First-principles data

formula & space group & system & functional & result \\
\hline
MoSiC$_{2}$ & P3m1 & - & WC & density of states within about 0.4 eV of the Fermi level 0.339 states/eV per atom \\
AlB$_{2}$P$_{3}$(11-20) slab & P3m1 & 5.1 Å thick & RPBE & work function 5.10 eV \\